Computed values

Formula, Space group, Case, Method, Remark, MLIP energy of adjacent coadsorbed N2 fragments (MLIP-relaxed structures) [eV]
MnCo10Al9, I4/m, (210) surface, "PET-MAD, on structures that it relaxed and DFT didn't", "on (210), nearest to Mn", -3.13
Co2MnGe, Fm-3m, (110) surface, "PET-MAD, on structures that it relaxed and DFT didn't", "on (110), next to Co, Ge and Mn", -1.23
TaWB2, Pmmn, (001) surface, "PET-MAD, on structures that it relaxed and DFT didn't", "on the first side of (001), next to B and Ta", -2.75
EuCo5P3(001), "Cmcm, no. 63", -, "PET-MAD, on structures that it relaxed and DFT didn't", "on (001), next to Co, Eu and P", 0.15